{"compound": "Ru(EtCp)(dmpd) adsorbed on Ru(0001) precovered with 10.1 H per nm²", "system": "1.59 nm² cell, dmpd: 2,4-dimethylpentadienyl", "method": "rev-vdW-DF2", "remark": "the search may have missed a lower arrangement of the layer", "shortest H–Ru bond length between adsorbate and surface [Å]": 2.00, "r_max(Ru–C), adsorbate-internal bonds [Å]": 2.22, "maximum C-C bond length within the adsorbate [Å]": 1.53}